Calculated properties

Ti5Pt5Ge3Si2 [Cm], P substituting for Si (site 2 of 2), 1 in 6
functional: DFT-PBEsol
remark: doubtful: the moment doesn't fit the electron count, so bands are partly filled on this k-mesh
net spin moment of the cell: 0.578 μB
largest spin moment on one atom: 0.098 μB

Mn$_{2}$Cr$_{3}$FeO$_{8}$ [R$\bar{3}$m], neutral Cr-site vacancy, 28-atom cell
functional: DFT-PBEsol
net spin moment of the cell: 2.005 μB
largest spin moment on one atom: 3.750 μB

In$_{2}$S$_{2}$Se [I4$_{1}$md], P replacing S, 1 in 16
functional: vdW-DF-C09
net spin moment of the cell: 1 μB
largest spin moment on one atom: 0.595 μB

2H-WTe$_{2}$, Y replacing W, 1 in 8
functional: rVV10
remark: doubtful
net spin moment of the cell: 0.304 μB
largest spin moment on one atom: 0.059 μB

Ga4AlAs5 [I-4m2], neutral As vacancy (site 1 of 3), 50-atom cell
functional: DFT-r2SCAN
net spin moment of the cell: 1 μB
largest spin moment on one atom: 0.132 μB

WIrO$_{6}$ [Fm$\bar{3}$m], Mo replacing W, 1 in 4
functional: BEEF-vdW
remark: doubtful: a missing or small moment may come from starting with too little spin, or none
net spin moment of the cell: 0.002 μB
largest spin moment on one atom: 0.003 μB

Rb$_{2}$Sb$_{2}$Al$_{2}$O$_{7}$ [P$\bar{3}$m1], F replacing O (5-fold site), 1 in 14
functional: DFT-PBEsol
net spin moment of the cell: 1 μB

NaInSeTe [Cc], Bi replacing Te, 1 in 8
functional: DFT (LDA)
net spin moment of the cell: 1 μB
largest spin moment on one atom: 0.667 μB

AlN [Fm$\bar{3}$m], Au replacing Al, 1 in 16
functional: DFT-r2SCAN
net spin moment of the cell: 2 μB
largest spin moment on one atom: 0.790 μB

TaNi5 [F-43m], neutral Ni-on-Ta antisite, 24-atom cell
functional: DFT-HSE06
remark: doubtful
net spin moment of the cell: 11.03 μB
largest spin moment on one atom: 1.313 μB

wurtzite-derived MgGeN$_{2}$, vanadium replacing Mg, 1 in 8
functional: rSCAN
net spin moment of the cell: 3 μB
largest spin moment on one atom: 2.482 μB

LaY$_{3}$O$_{6}$ [R3], neutral Y-site vacancy (site 1 of 3), 30-atom cell
functional: DFT-r2SCAN
net spin moment of the cell: 3 μB
largest spin moment on one atom: 0.632 μB